InBiO3 in R3c, no. 161 / r2SCAN (remark: signs depend on the cell's orientation) / electrons' part of the Pockels coefficient (r13): 0.92 pm/V / electrons' part of the Pockels coefficient (r51): 0.99 pm/V / electrons' part of the Pockels coefficient (r33): 0.77 pm/V / electrons' part of the Pockels coefficient (r22): 0.30 pm/V
hexagonal Al2CaO4 / r2SCAN (remark: signs depend on the cell's orientation) / electrons' part of the Pockels coefficient (r33): -0.20 pm/V / electrons' part of the Pockels coefficient (r51): 0.00 pm/V / electrons' part of the Pockels coefficient (r41): 0.00 pm/V / electrons' part of the Pockels coefficient (r13): 0.00 pm/V
AlZnSbTe in R3m, no. 160 / r2SCAN and r2SCAN+rVV10 (remark: signs depend on the cell's orientation) / electrons' part of the Pockels coefficient (r33): -3.42 pm/V / electrons' part of the Pockels coefficient (r22): 2.32 pm/V / electrons' part of the Pockels coefficient (r13): 1.84 pm/V / electrons' part of the Pockels coefficient (r51): 1.80 pm/V
Mo4SrBa3O16 in P1, no. 1 / r2SCAN (remark: signs depend on the cell's orientation) / electrons' part of the Pockels coefficient (r33): 0.07 pm/V / electrons' part of the Pockels coefficient (r61): -0.06 pm/V / electrons' part of the Pockels coefficient (r12): -0.06 pm/V / electrons' part of the Pockels coefficient (r23): -0.03 pm/V / electrons' part of the Pockels coefficient (r42): -0.03 pm/V / electrons' part of the Pockels coefficient (r22): 0.03 pm/V
Si2SeS3 in Cm / r2SCAN and r2SCAN+rVV10 (remark: signs depend on the cell's orientation) / electrons' part of the Pockels coefficient (r11): -0.41 pm/V / electrons' part of the Pockels coefficient (r33): -0.26 pm/V / electrons' part of the Pockels coefficient (r13): -0.16 pm/V / electrons' part of the Pockels coefficient (r23): -0.06 pm/V / electrons' part of the Pockels coefficient (r53): 0.02 pm/V / electrons' part of the Pockels coefficient (r62): -0.04 pm/V
Cd2Mg2TeSe3 in C2, no. 5 / r2SCAN and r2SCAN+rVV10 (remark: signs depend on the cell's orientation) / electrons' part of the Pockels coefficient (r61): -1.80 pm/V / electrons' part of the Pockels coefficient (r43): 1.85 pm/V / electrons' part of the Pockels coefficient (r32): 1.85 pm/V / electrons' part of the Pockels coefficient (r12): -1.80 pm/V / electrons' part of the Pockels coefficient (r41): 1.16 pm/V / electrons' part of the Pockels coefficient (r52): 1.16 pm/V
VCu3Te2S2 in Cmm2, no. 35 / r2SCAN (remark: signs depend on the cell's orientation) / electrons' part of the Pockels coefficient (r33): 1.70 pm/V / electrons' part of the Pockels coefficient (r51): -1.31 pm/V / electrons' part of the Pockels coefficient (r42): 0.12 pm/V / electrons' part of the Pockels coefficient (r13): -1.07 pm/V / electrons' part of the Pockels coefficient (r23): 0.12 pm/V
Nb3LaSr3O12 in R3, no. 146 / r2SCAN (remark: signs depend on the cell's orientation) / electrons' part of the Pockels coefficient (r11): -0.29 pm/V / electrons' part of the Pockels coefficient (r33): 0.41 pm/V / electrons' part of the Pockels coefficient (r51): 0.20 pm/V / electrons' part of the Pockels coefficient (r22): -0.07 pm/V / electrons' part of the Pockels coefficient (r13): 0.17 pm/V / electrons' part of the Pockels coefficient (r41): 0.00 pm/V
ZrPbO4 in I41md, no. 109 / r2SCAN (remark: signs depend on the cell's orientation) / electrons' part of the Pockels coefficient (r13): 0.13 pm/V / electrons' part of the Pockels coefficient (r51): 0.12 pm/V / electrons' part of the Pockels coefficient (r33): 0.28 pm/V
Th3P4-type Zr3N4 / r2SCAN (remark: signs depend on the cell's orientation) / electrons' part of the Pockels coefficient (r41): -0.13 pm/V
Al2Se2S in Imm2, no. 44 / r2SCAN and r2SCAN+rVV10 (remark: signs depend on the cell's orientation) / electrons' part of the Pockels coefficient (r51): 1.30 pm/V / electrons' part of the Pockels coefficient (r23): -1.57 pm/V / electrons' part of the Pockels coefficient (r42): -1.60 pm/V / electrons' part of the Pockels coefficient (r13): 1.24 pm/V / electrons' part of the Pockels coefficient (r33): 0.51 pm/V
InMg2AgS4 in Cm, no. 8 / r2SCAN (remark: signs depend on the cell's orientation) / electrons' part of the Pockels coefficient (r31): 0.02 pm/V / electrons' part of the Pockels coefficient (r62): -1.50 pm/V / electrons' part of the Pockels coefficient (r23): -0.05 pm/V / electrons' part of the Pockels coefficient (r53): 0.02 pm/V / electrons' part of the Pockels coefficient (r11): -0.15 pm/V / electrons' part of the Pockels coefficient (r21): -1.49 pm/V